Relaxed structures from a DFT study of Cu substituting for Ru at the coincidence interface of RuAl(110) with Ta-terminated WC-type TaN(0001)

They can include metastable forms and reference structures, such as a clean host or a free molecule. Learned potentials proposed many of the starting structures, and made any amorphous part.

A periodic cell (Al72CuN60Ru71Ta80), relaxed in r2SCAN with the first 64 atoms held:
284
Lattice="5.9655 8.4365 0 -11.931 8.4365 0 0.6049 -0.4314 24.0188" pbc="T T T"
Ru -0.198 3.877 0.05
Ru 2.674 3.873 0.046
Ru -9.371 7.977 0.029
Ru 2.785 8.096 0.05
Ru 5.657 8.091 0.046
Ru -6.388 12.195 0.029
Ru -3.021 3.96 0.136
Ru -6.536 7.944 0.085
Ru -0.039 8.178 0.136
Ru -3.553 12.163 0.085
Al -7.869 5.762 0.229
Al -4.887 9.981 0.229
Al 1.196 1.733 0.281
Al -4.742 5.963 0.293
Al 4.179 5.951 0.281
Al -1.648 6.105 0.28
Al -1.759 10.181 0.293
Al 1.334 10.323 0.28
Al -1.744 1.773 0.514
Al 1.239 5.992 0.514
Al -7.832 10.123 0.498
Al -4.849 14.341 0.498
N -7.121 5.087 20.329
N -4.138 9.305 20.329
N 0.288 2.91 20.411
N 2.993 4.179 20.408
N -2.124 4.574 20.388
N 0.577 5.854 20.417
N -4.454 6.329 20.361
N -9.497 6.762 20.38
N 3.271 7.128 20.411
N -1.829 7.568 20.38
N -6.803 8.029 20.374
N 5.976 8.397 20.408
N 0.858 8.792 20.388
N -9.223 9.69 20.395
N 3.56 10.072 20.417
N -1.472 10.547 20.361
N -6.514 10.981 20.38
N 1.154 11.786 20.38
N -3.82 12.247 20.374
N -6.24 13.908 20.395
Ta -5.48 4.962 21.841
Ta -7.744 6.663 21.811
Ta -5.074 7.925 21.828
Ta -2.498 9.18 21.841
Ta -4.761 10.881 21.811
Ta -2.091 12.143 21.828
Ta -0.699 1.495 21.908
Ta 2.005 2.802 21.868
Ta -3.192 3.158 21.86
Ta -0.463 4.375 21.855
Ta 2.284 5.713 21.908
Ta -2.798 6.119 21.855
Ta 4.987 7.02 21.868
Ta -0.21 7.376 21.86
Ta -10.173 8.265 21.854
Ta 2.52 8.593 21.855
Ta -7.499 9.578 21.879
Ta 0.185 10.337 21.855
Ta -7.19 12.484 21.854
Ta -4.517 13.796 21.879
Ru -2.602 7.623 24.012
Ru 0.381 11.841 24.012
Al -4.737 3.883 2.292
Ru -6.279 5.933 2.281
Ru -3.239 5.974 2.32
Al -10.762 8.016 2.324
Al -4.776 8.024 2.263
Al -1.743 8.104 2.276
Ru -6.26 10.118 2.335
Ru -3.296 10.152 2.283
Ru -0.255 10.198 2.322
Al -7.768 12.236 2.337
Al -1.789 12.243 2.273
Ru -3.278 14.336 2.335
Ru -0.241 1.74 2.41
Al -1.716 3.863 2.389
Al 1.216 3.881 2.357
Ru -0.284 5.99 2.385
Ru 2.741 5.96 2.412
Al -7.811 8.03 2.358
Al 1.267 8.084 2.389
Al 4.199 8.097 2.359
Ru -9.307 10.164 2.39
Ru 2.698 10.208 2.386
Al -4.83 12.249 2.367
Ru -6.322 14.376 2.394
Al -7.745 5.935 4.449
Al -4.762 5.948 4.437
Ru -9.272 8.046 4.414
Ru -6.248 8.039 4.409
Ru -3.249 8.056 4.383
Al -1.773 10.169 4.435
Ru -6.272 12.258 4.445
Ru -3.264 12.256 4.415
Ru -0.281 12.28 4.419
Al -1.768 1.747 4.513
Al 1.198 1.745 4.541
Ru 2.7 3.846 4.462
Ru -3.263 3.855 4.452
Ru -0.281 3.861 4.478
Al -1.772 5.961 4.503
Al 1.214 5.965 4.514
Al 4.184 5.957 4.54
Ru -0.276 8.073 4.451
Ru 2.702 8.079 4.482
Ru 5.682 8.062 4.464
Al -7.748 10.149 4.462
Al -4.761 10.149 4.452
Al 1.206 10.185 4.503
Al -4.765 14.363 4.466
Al -7.782 8.048 6.43
Al -4.721 8.043 6.454
Al -1.778 8.047 6.541
Al -4.765 12.255 6.499
Al -1.771 12.263 6.532
Ru -0.285 1.749 6.62
Al -4.765 3.837 6.552
Al -1.774 3.853 6.601
Al 1.208 3.855 6.568
Ru -3.274 5.941 6.585
Ru -6.264 5.972 6.588
Ru -0.277 5.963 6.625
Ru 2.696 5.969 6.621
Al -10.696 8.071 6.558
Al 1.204 8.072 6.609
Al 4.195 8.075 6.576
Ru -6.257 10.114 6.596
Ru -3.274 10.146 6.555
Ru -9.204 10.181 6.585
Ru -0.29 10.159 6.589
Ru 2.704 10.184 6.622
Al -7.725 12.287 6.561
Ru -6.224 14.397 6.587
Ru -3.261 14.37 6.566
Cu -6.309 8.048 8.539
Al -4.794 5.87 8.635
Ru -9.081 8.057 8.643
Al -1.849 10.136 8.644
Ru -6.194 12.274 8.647
Ru -3.318 12.264 8.628
Al 1.29 1.752 8.661
Ru -3.281 3.815 8.738
Ru -0.253 3.87 8.727
Ru 2.699 3.897 8.672
Al -7.767 5.865 8.683
Al -1.794 5.918 8.742
Al 4.265 5.98 8.665
Ru -3.334 8.006 8.656
Ru -0.329 8.052 8.743
Ru 2.733 8.091 8.73
Ru 5.717 8.095 8.672
Al 1.194 10.13 8.744
Al -7.74 10.25 8.695
Al -4.752 10.165 8.667
Ru -0.286 12.228 8.683
Al -4.72 14.422 8.685
Al -1.741 1.764 8.759
Al 1.221 6.005 8.761
Al -4.862 8.015 10.504
Al -10.644 8.102 10.519
Al -1.848 12.225 10.524
Al -7.705 12.338 10.535
Al -1.758 3.859 10.745
Al 1.216 8.082 10.739
Al -4.727 12.288 10.748
Al -4.856 3.638 10.784
Al 1.34 4.005 10.773
Al -1.912 7.874 10.776
Al -7.722 8.064 10.787
Al 4.345 8.213 10.764
Ru -0.021 1.852 10.914
Ru -3.553 5.849 10.91
Ru 2.95 6.088 10.919
Ru -0.568 10.055 10.925
Ru -6.346 5.862 10.977
Ru -0.229 5.953 11.039
Ru -3.406 10.07 10.969
Ru -9.123 10.205 10.987
Ru -6.248 10.211 10.978
Ru 2.775 10.155 11.043
Ru -6.14 14.424 10.993
Ru -3.255 14.421 10.976
Ta -5.131 7.894 13.142
Ta -0.807 1.47 13.206
Ta 1.923 2.694 13.21
Ta -3.094 3.268 13.209
Ta -0.414 4.424 13.206
Ta -5.375 4.969 13.21
Ta 2.178 5.687 13.212
Ta -2.692 6.225 13.201
Ta -7.795 6.589 13.189
Ta 4.902 6.91 13.211
Ta -0.112 7.481 13.207
Ta -10.247 8.253 13.15
Ta 2.569 8.642 13.203
Ta -2.386 9.187 13.217
Ta -7.548 9.559 13.188
Ta 0.29 10.444 13.205
Ta -4.813 10.807 13.183
Ta -2.154 12.099 13.155
Ta -7.271 12.476 13.155
Ta -4.561 13.775 13.182
N -7.118 5.076 14.648
N -4.424 6.338 14.647
N -6.842 8.013 14.642
N 5.943 8.388 14.649
N -4.134 9.295 14.645
N -6.555 10.94 14.641
N -3.86 12.229 14.643
N -3.571 15.157 14.64
N 0.258 2.883 14.678
N -4.74 3.39 14.706
N 2.96 4.17 14.654
N -2.073 4.629 14.689
N 0.552 5.87 14.682
N 3.24 7.101 14.68
N -1.758 7.606 14.705
N 0.91 8.847 14.688
N -9.259 9.668 14.65
N 3.535 10.088 14.681
N -1.44 10.554 14.655
N -6.277 13.887 14.65
Ta -0.71 1.502 16.097
Ta 1.977 2.775 16.088
Ta -3.075 3.216 16.099
Ta -0.403 4.461 16.099
Ta -5.448 4.925 16.083
Ta 2.273 5.72 16.099
Ta -2.766 6.182 16.09
Ta -7.841 6.607 16.067
Ta 4.96 6.994 16.088
Ta -0.092 7.434 16.099
Ta -5.148 7.879 16.053
Ta -10.247 8.265 16.064
Ta 2.58 8.68 16.099
Ta -2.465 9.142 16.084
Ta -7.552 9.546 16.073
Ta 0.217 10.4 16.092
Ta -4.858 10.826 16.066
Ta -2.165 12.097 16.057
Ta -7.264 12.484 16.065
Ta -4.569 13.764 16.072
N 0.291 2.91 17.541
N 2.983 4.186 17.534
N -2.087 4.613 17.536
N -7.144 5.06 17.504
N 0.594 5.868 17.542
N -4.46 6.328 17.513
N 3.274 7.129 17.541
N -1.783 7.578 17.529
N -6.841 8.017 17.506
N 5.966 8.404 17.533
N 0.896 8.831 17.536
N -4.162 9.278 17.503
N -9.24 9.677 17.523
N 3.577 10.086 17.542
N -1.477 10.546 17.514
N -6.555 10.956 17.512
N 1.201 11.797 17.529
N -3.859 12.235 17.507
N -6.257 13.895 17.523
N -3.572 15.174 17.512
Ta -7.833 6.616 18.94
Ta -5.146 7.88 18.942
Ta -4.85 10.834 18.94
Ta -2.163 12.099 18.942
Ta -0.703 1.506 18.995
Ta 1.99 2.782 18.976
Ta -3.09 3.194 18.976
Ta -0.407 4.46 18.982
Ta -5.452 4.919 18.953
Ta 2.28 5.724 18.996
Ta -2.781 6.162 18.965
Ta 4.973 7 18.976
Ta -0.107 7.412 18.976
Ta -10.23 8.283 18.965
Ta 2.576 8.678 18.982
Ta -2.47 9.137 18.953
Ta -7.536 9.562 18.969
Ta 0.202 10.38 18.965
Ta -7.247 12.501 18.965
Ta -4.553 13.78 18.969

A periodic cell (Al72CuN60Ru71Ta80), relaxed in r2SCAN with the first 64 atoms held:
284
Lattice="5.9655 8.4365 0 -11.931 8.4365 0 0.6049 -0.4314 24.0188" pbc="T T T"
Ru -0.198 3.877 0.05
Ru 2.674 3.873 0.046
Ru -9.371 7.977 0.029
Ru 2.785 8.096 0.05
Ru 5.657 8.091 0.046
Ru -6.388 12.195 0.029
Ru -3.021 3.96 0.136
Ru -6.536 7.944 0.085
Ru -0.039 8.178 0.136
Ru -3.553 12.163 0.085
Al -7.869 5.762 0.229
Al -4.887 9.981 0.229
Al 1.196 1.733 0.281
Al -4.742 5.963 0.293
Al 4.179 5.951 0.281
Al -1.648 6.105 0.28
Al -1.759 10.181 0.293
Al 1.334 10.323 0.28
Al -1.744 1.773 0.514
Al 1.239 5.992 0.514
Al -7.832 10.123 0.498
Al -4.849 14.341 0.498
N -7.121 5.087 20.329
N -4.138 9.305 20.329
N 0.288 2.91 20.411
N 2.993 4.179 20.408
N -2.124 4.574 20.388
N 0.577 5.854 20.417
N -4.454 6.329 20.361
N -9.497 6.762 20.38
N 3.271 7.128 20.411
N -1.829 7.568 20.38
N -6.803 8.029 20.374
N 5.976 8.397 20.408
N 0.858 8.792 20.388
N -9.223 9.69 20.395
N 3.56 10.072 20.417
N -1.472 10.547 20.361
N -6.514 10.981 20.38
N 1.154 11.786 20.38
N -3.82 12.247 20.374
N -6.24 13.908 20.395
Ta -5.48 4.962 21.841
Ta -7.744 6.663 21.811
Ta -5.074 7.925 21.828
Ta -2.498 9.18 21.841
Ta -4.761 10.881 21.811
Ta -2.091 12.143 21.828
Ta -0.699 1.495 21.908
Ta 2.005 2.802 21.868
Ta -3.192 3.158 21.86
Ta -0.463 4.375 21.855
Ta 2.284 5.713 21.908
Ta -2.798 6.119 21.855
Ta 4.987 7.02 21.868
Ta -0.21 7.376 21.86
Ta -10.173 8.265 21.854
Ta 2.52 8.593 21.855
Ta -7.499 9.578 21.879
Ta 0.185 10.337 21.855
Ta -7.19 12.484 21.854
Ta -4.517 13.796 21.879
Ru -2.602 7.623 24.012
Ru 0.381 11.841 24.012
Al -4.738 3.883 2.294
Ru -6.283 5.932 2.284
Ru -3.243 5.974 2.319
Al -10.758 8.016 2.333
Al -7.833 8.027 2.348
Al -4.773 8.024 2.263
Al -1.76 8.102 2.284
Ru -6.265 10.117 2.335
Ru -3.299 10.153 2.281
Ru -0.259 10.193 2.32
Al -7.773 12.236 2.334
Al -1.795 12.241 2.273
Ru -3.284 14.328 2.338
Ru -0.244 1.74 2.411
Al -1.723 3.864 2.394
Al 1.208 3.881 2.357
Ru -0.289 5.991 2.386
Ru 2.739 5.958 2.41
Al 1.276 8.084 2.377
Al 4.192 8.1 2.357
Ru -9.311 10.165 2.39
Ru 2.696 10.215 2.388
Al -4.833 12.247 2.365
Ru -6.327 14.382 2.392
Al -4.767 5.948 4.441
Ru -9.268 8.046 4.435
Ru -6.273 8.036 4.382
Ru -3.272 8.057 4.408
Ru -0.269 8.072 4.425
Al -4.771 10.148 4.449
Al -1.783 10.16 4.434
Ru -3.273 12.249 4.42
Ru -6.279 12.264 4.438
Ru -0.291 12.274 4.414
Al 1.189 1.742 4.539
Al -1.78 1.751 4.513
Ru 2.691 3.844 4.458
Ru -3.271 3.862 4.462
Ru -0.29 3.862 4.482
Al -7.757 5.927 4.45
Al -1.786 5.967 4.508
Al 1.208 5.963 4.514
Al 4.172 5.959 4.54
Ru 2.696 8.08 4.482
Ru 5.673 8.063 4.462
Al -7.756 10.153 4.462
Al 1.203 10.188 4.504
Al -4.77 14.366 4.463
Al -4.814 8.039 6.45
Al -7.754 8.045 6.482
Al -1.743 8.055 6.483
Al -4.768 12.257 6.498
Al -1.794 12.255 6.532
Ru -0.303 1.755 6.619
Al -4.762 3.842 6.553
Al -1.796 3.864 6.609
Al 1.199 3.855 6.568
Ru -6.27 5.933 6.558
Ru -3.278 5.992 6.635
Ru -0.292 5.963 6.627
Ru 2.681 5.972 6.622
Al -10.724 8.072 6.561
Al 1.186 8.074 6.599
Al 4.18 8.074 6.576
Ru -3.288 10.108 6.579
Ru -9.221 10.177 6.58
Ru -6.261 10.15 6.565
Ru -0.304 10.161 6.59
Ru 2.693 10.183 6.627
Al -7.746 12.289 6.553
Ru -6.238 14.395 6.581
Ru -3.281 14.37 6.564
Ru -6.264 8.044 8.613
Cu -3.274 8.016 8.599
Ru -9.17 8.053 8.637
Al -1.836 10.176 8.649
Ru -6.219 12.291 8.631
Ru -3.336 12.254 8.635
Al 1.272 1.739 8.659
Ru -3.307 3.838 8.75
Ru -0.258 3.848 8.728
Ru 2.689 3.879 8.67
Al -7.764 5.904 8.671
Al -4.862 5.876 8.653
Al 4.239 5.978 8.662
Ru -0.399 8.051 8.736
Ru 2.696 8.087 8.729
Ru 5.677 8.095 8.675
Al 1.174 10.133 8.747
Al -7.729 10.202 8.684
Al -4.814 10.176 8.672
Ru -0.302 12.222 8.672
Al -4.744 14.421 8.686
Al -1.773 1.766 8.76
Al -1.769 5.876 8.756
Al 1.201 5.993 8.76
Al -4.828 8.007 10.508
Al -10.682 8.094 10.53
Al -1.856 12.241 10.519
Al -7.715 12.319 10.533
Al -1.764 3.841 10.744
Al -7.728 8.057 10.737
Al 1.187 8.076 10.734
Al -4.767 12.281 10.743
Al -4.89 3.652 10.79
Al 1.33 3.998 10.771
Al -1.902 7.87 10.815
Al 4.311 8.215 10.767
Ru -0.036 1.847 10.915
Ru -3.539 5.852 10.918
Ru 2.933 6.079 10.913
Ru -0.584 10.058 10.932
Ru -6.368 5.871 10.975
Ru -0.256 5.941 11.032
Ru -3.412 10.062 10.96
Ru -9.141 10.195 10.989
Ru -6.262 10.194 10.969
Ru 2.74 10.16 11.042
Ru -6.164 14.419 10.99
Ru -3.28 14.412 10.979
Ta -5.102 7.897 13.145
Ta -0.802 1.466 13.21
Ta 1.924 2.69 13.208
Ta -3.092 3.26 13.214
Ta -0.413 4.423 13.207
Ta -5.353 4.973 13.221
Ta 2.18 5.684 13.211
Ta -2.681 6.221 13.211
Ta -7.783 6.584 13.178
Ta 4.903 6.91 13.209
Ta -0.112 7.482 13.214
Ta -10.245 8.252 13.152
Ta 2.568 8.641 13.202
Ta -2.369 9.191 13.227
Ta -7.539 9.561 13.173
Ta 0.298 10.445 13.211
Ta -4.796 10.803 13.178
Ta -2.128 12.111 13.151
Ta -7.261 12.47 13.152
Ta -4.557 13.777 13.177
N -7.107 5.079 14.647
N -6.83 8.013 14.634
N -4.123 9.298 14.648
N -9.253 9.666 14.646
N -6.546 10.938 14.636
N -3.85 12.232 14.639
N -6.272 13.885 14.647
N -3.565 15.156 14.637
N 0.261 2.88 14.678
N -4.734 3.39 14.711
N 2.965 4.168 14.652
N -2.067 4.627 14.694
N 0.556 5.867 14.684
N -4.413 6.34 14.655
N 3.243 7.099 14.678
N -1.752 7.609 14.71
N 5.946 8.386 14.651
N 0.914 8.846 14.692
N 3.538 10.087 14.683
N -1.43 10.558 14.658
Ta -0.706 1.5 16.098
Ta 1.982 2.774 16.087
Ta -3.07 3.215 16.103
Ta -0.399 4.46 16.101
Ta -5.442 4.926 16.086
Ta 2.277 5.718 16.098
Ta -2.76 6.182 16.095
Ta -7.835 6.609 16.063
Ta 4.963 6.992 16.087
Ta -0.087 7.433 16.102
Ta -5.143 7.881 16.054
Ta -10.242 8.264 16.062
Ta 2.583 8.678 16.1
Ta -2.46 9.144 16.088
Ta -7.546 9.545 16.067
Ta 0.222 10.401 16.095
Ta -4.852 10.827 16.063
Ta -2.16 12.099 16.056
Ta -7.259 12.482 16.062
Ta -4.564 13.764 16.069
N 0.295 2.909 17.541
N 2.986 4.184 17.532
N -2.083 4.612 17.538
N -7.141 5.061 17.504
N 0.598 5.867 17.543
N -4.457 6.329 17.515
N -9.534 6.738 17.51
N 3.277 7.128 17.541
N -1.779 7.578 17.532
N -6.838 8.017 17.504
N 5.969 8.403 17.532
N 0.899 8.83 17.538
N -4.158 9.279 17.504
N -9.236 9.676 17.52
N 3.58 10.085 17.543
N -1.474 10.548 17.516
N -6.551 10.956 17.51
N 1.204 11.797 17.532
N -3.855 12.236 17.505
N -6.254 13.894 17.521
Ta -7.831 6.616 18.939
Ta -5.145 7.881 18.942
Ta -4.848 10.834 18.939
Ta -2.162 12.099 18.942
Ta -0.701 1.505 18.996
Ta 1.992 2.781 18.976
Ta -3.088 3.194 18.978
Ta -0.405 4.459 18.983
Ta -5.451 4.919 18.954
Ta 2.282 5.723 18.996
Ta -2.779 6.162 18.967
Ta 4.975 6.999 18.976
Ta -0.105 7.412 18.978
Ta -10.228 8.283 18.964
Ta 2.578 8.677 18.982
Ta -2.468 9.137 18.954
Ta -7.534 9.562 18.967
Ta 0.203 10.38 18.967
Ta -7.245 12.501 18.964
Ta -4.551 13.78 18.967

A periodic cell (Al72CuN60Ru71Ta80), relaxed in r2SCAN with the first 64 atoms held:
284
Lattice="5.9655 8.4365 0 -11.931 8.4365 0 0.6049 -0.4314 24.0188" pbc="T T T"
Ru -0.198 3.877 0.05
Ru 2.674 3.873 0.046
Ru -9.371 7.977 0.029
Ru 2.785 8.096 0.05
Ru 5.657 8.091 0.046
Ru -6.388 12.195 0.029
Ru -3.021 3.96 0.136
Ru -6.536 7.944 0.085
Ru -0.039 8.178 0.136
Ru -3.553 12.163 0.085
Al -7.869 5.762 0.229
Al -4.887 9.981 0.229
Al 1.196 1.733 0.281
Al -4.742 5.963 0.293
Al 4.179 5.951 0.281
Al -1.648 6.105 0.28
Al -1.759 10.181 0.293
Al 1.334 10.323 0.28
Al -1.744 1.773 0.514
Al 1.239 5.992 0.514
Al -7.832 10.123 0.498
Al -4.849 14.341 0.498
N -7.121 5.087 20.329
N -4.138 9.305 20.329
N 0.288 2.91 20.411
N 2.993 4.179 20.408
N -2.124 4.574 20.388
N 0.577 5.854 20.417
N -4.454 6.329 20.361
N -9.497 6.762 20.38
N 3.271 7.128 20.411
N -1.829 7.568 20.38
N -6.803 8.029 20.374
N 5.976 8.397 20.408
N 0.858 8.792 20.388
N -9.223 9.69 20.395
N 3.56 10.072 20.417
N -1.472 10.547 20.361
N -6.514 10.981 20.38
N 1.154 11.786 20.38
N -3.82 12.247 20.374
N -6.24 13.908 20.395
Ta -5.48 4.962 21.841
Ta -7.744 6.663 21.811
Ta -5.074 7.925 21.828
Ta -2.498 9.18 21.841
Ta -4.761 10.881 21.811
Ta -2.091 12.143 21.828
Ta -0.699 1.495 21.908
Ta 2.005 2.802 21.868
Ta -3.192 3.158 21.86
Ta -0.463 4.375 21.855
Ta 2.284 5.713 21.908
Ta -2.798 6.119 21.855
Ta 4.987 7.02 21.868
Ta -0.21 7.376 21.86
Ta -10.173 8.265 21.854
Ta 2.52 8.593 21.855
Ta -7.499 9.578 21.879
Ta 0.185 10.337 21.855
Ta -7.19 12.484 21.854
Ta -4.517 13.796 21.879
Ru -2.602 7.623 24.012
Ru 0.381 11.841 24.012
Al -4.739 3.879 2.289
Ru -6.281 5.931 2.283
Ru -3.243 5.973 2.32
Al -10.754 8.018 2.339
Al -4.777 8.022 2.269
Al -1.756 8.099 2.289
Ru -6.262 10.117 2.335
Ru -3.298 10.15 2.282
Ru -0.26 10.192 2.321
Al -7.776 12.235 2.33
Al -1.793 12.242 2.268
Ru -3.28 14.34 2.338
Ru -0.245 1.737 2.41
Al -1.728 3.86 2.381
Al 1.211 3.878 2.352
Ru -0.289 5.988 2.385
Ru 2.739 5.956 2.41
Al -7.817 8.031 2.364
Al 1.264 8.078 2.393
Al 4.191 8.095 2.361
Ru -9.308 10.162 2.389
Ru 2.694 10.2 2.388
Al -4.824 12.249 2.351
Ru -6.326 14.381 2.392
Al -7.75 5.932 4.449
Al -4.767 5.942 4.434
Ru -9.257 8.05 4.444
Ru -6.254 8.036 4.413
Ru -3.272 8.051 4.41
Al -4.765 10.148 4.448
Al -1.784 10.159 4.433
Ru -6.263 12.264 4.412
Ru -3.265 12.255 4.411
Ru -0.289 12.269 4.413
Al -1.779 1.737 4.515
Al 1.19 1.737 4.539
Ru -3.273 3.849 4.453
Ru 2.69 3.839 4.458
Ru -0.303 3.856 4.458
Al -1.785 5.961 4.504
Al 1.206 5.957 4.516
Al 4.171 5.954 4.544
Ru -0.286 8.067 4.453
Ru 2.693 8.067 4.491
Ru 5.674 8.057 4.463
Al -7.75 10.153 4.464
Al 1.202 10.175 4.505
Al -4.765 14.372 4.464
Al 1.16 3.846 6.51
Al -4.767 8.038 6.527
Al -1.786 8.042 6.549
Al -7.754 8.053 6.5
Al -7.704 12.283 6.486
Al -4.767 12.262 6.483
Al -1.79 12.256 6.536
Ru -0.296 1.746 6.622
Al -4.767 3.822 6.557
Al -1.783 3.849 6.599
Ru -6.267 5.927 6.552
Ru -3.285 5.933 6.59
Ru -0.286 5.958 6.626
Al -10.72 8.071 6.557
Al 1.199 8.059 6.61
Al 4.178 8.057 6.573
Ru -3.284 10.145 6.551
Ru -9.221 10.213 6.61
Ru -6.259 10.154 6.564
Ru -0.301 10.151 6.587
Ru 2.697 10.171 6.629
Ru -6.237 14.387 6.585
Ru -3.274 14.374 6.565
Ru 2.681 5.914 6.662
Cu 2.686 3.869 8.6
Al -4.831 5.906 8.646
Ru -6.306 8.021 8.625
Ru -9.191 8.058 8.645
Al -1.866 10.146 8.643
Ru -6.266 12.267 8.619
Ru -3.358 12.261 8.633
Al 1.247 1.714 8.666
Ru -3.284 3.831 8.746
Ru -0.195 3.869 8.718
Al -7.768 5.896 8.672
Al -1.782 5.916 8.746
Al 4.271 6.011 8.666
Ru -3.277 8 8.67
Ru -0.33 8.072 8.745
Ru 2.717 8.081 8.734
Ru 5.681 8.095 8.671
Al -7.701 10.139 8.683
Al -4.783 10.115 8.67
Al 1.191 10.141 8.746
Ru -0.3 12.22 8.677
Al -4.751 14.413 8.685
Al -1.753 1.774 8.763
Al 1.184 6.037 8.764
Al -4.837 8.007 10.515
Al -10.701 8.08 10.54
Al -1.872 12.232 10.513
Al -7.725 12.306 10.528
Al -1.745 3.855 10.737
Al -7.731 8.047 10.742
Al 1.21 8.088 10.746
Al -4.777 12.274 10.738
Al -4.882 3.644 10.787
Al 1.322 3.982 10.781
Al -1.903 7.864 10.791
Al 4.31 8.2 10.767
Ru -0.037 1.844 10.908
Ru -3.552 5.832 10.931
Ru 2.919 6.038 10.893
Ru -0.583 10.061 10.933
Ru -6.385 5.853 10.99
Ru -0.21 5.94 11.034
Ru -3.411 10.082 10.99
Ru -9.142 10.2 10.973
Ru -6.277 10.192 10.966
Ru 2.767 10.158 11.044
Ru -6.185 14.401 10.973
Ru -3.291 14.415 10.98
Ta -5.111 7.898 13.149
Ta -7.266 12.471 13.148
Ta -0.799 1.469 13.211
Ta 1.923 2.696 13.212
Ta -3.089 3.265 13.209
Ta -0.41 4.428 13.209
Ta -5.355 4.971 13.221
Ta 2.18 5.694 13.208
Ta -2.683 6.227 13.208
Ta -7.786 6.586 13.18
Ta 4.913 6.912 13.208
Ta -0.109 7.485 13.212
Ta -10.247 8.255 13.156
Ta 2.57 8.652 13.209
Ta -2.373 9.191 13.221
Ta -7.542 9.561 13.176
Ta 0.298 10.444 13.207
Ta -4.806 10.804 13.18
Ta -2.125 12.114 13.15
Ta -4.561 13.781 13.175
N -7.108 5.081 14.647
N -6.835 8.015 14.637
N -4.126 9.3 14.647
N -9.256 9.669 14.647
N -6.551 10.939 14.635
N -3.852 12.233 14.636
N -6.274 13.885 14.645
N -3.568 15.157 14.637
N 0.262 2.884 14.68
N -4.734 3.391 14.71
N 2.962 4.171 14.651
N -2.068 4.63 14.692
N 0.556 5.871 14.683
N -4.415 6.341 14.654
N 3.245 7.102 14.678
N -1.752 7.61 14.71
N 5.947 8.389 14.654
N 0.915 8.849 14.693
N 3.54 10.089 14.683
N -1.432 10.559 14.655
Ta -0.706 1.502 16.099
Ta 1.98 2.776 16.088
Ta -3.07 3.217 16.102
Ta -0.399 4.462 16.101
Ta -5.443 4.927 16.086
Ta 2.277 5.721 16.098
Ta -2.761 6.184 16.093
Ta -7.836 6.609 16.064
Ta 4.963 6.994 16.087
Ta -0.088 7.436 16.102
Ta -5.144 7.882 16.055
Ta -10.243 8.265 16.064
Ta 2.584 8.68 16.101
Ta -2.461 9.145 16.086
Ta -7.548 9.546 16.069
Ta 0.222 10.402 16.094
Ta -4.854 10.828 16.063
Ta -2.161 12.1 16.055
Ta -7.261 12.484 16.062
Ta -4.565 13.764 16.068
N 0.294 2.911 17.541
N 2.986 4.186 17.532
N -2.084 4.614 17.538
N -7.141 5.062 17.503
N 0.598 5.868 17.543
N -4.457 6.33 17.515
N 3.277 7.129 17.541
N -1.779 7.58 17.531
N -6.839 8.018 17.505
N 5.968 8.404 17.533
N 0.899 8.832 17.538
N -4.159 9.28 17.503
N -9.237 9.677 17.521
N 3.58 10.086 17.543
N -1.474 10.548 17.515
N -6.552 10.957 17.51
N 1.204 11.798 17.531
N -3.856 12.236 17.505
N -6.254 13.895 17.52
N -3.569 15.174 17.51
Ta -7.831 6.616 18.939
Ta -5.145 7.881 18.942
Ta -4.849 10.835 18.939
Ta -2.162 12.1 18.942
Ta -0.701 1.506 18.996
Ta 1.992 2.782 18.976
Ta -3.088 3.194 18.977
Ta -0.405 4.46 18.983
Ta -5.451 4.919 18.954
Ta 2.282 5.724 18.996
Ta -2.78 6.163 18.966
Ta 4.975 7 18.976
Ta -0.106 7.413 18.977
Ta -10.229 8.283 18.964
Ta 2.578 8.678 18.983
Ta -2.469 9.138 18.954
Ta -7.535 9.562 18.968
Ta 0.203 10.381 18.966
Ta -7.246 12.502 18.964
Ta -4.552 13.78 18.967
